{"compound": "rhombohedral ordered AlP₀.₄As₀.₄Sb₀.₂", "space_group": "R3m, no. 160", "system": "Si substitutional on P (Si_P) (site 1 of 2), substitution level 1/8", "method": "r²SCAN", "remark": "doubtful: the moment doesn't fit the electron count, so bands are partly filled on this k-mesh", "net spin magnetic moment per cell [μB]": 0.556, "highest spin magnetic moment among all atomic sites [μB]": 0.061}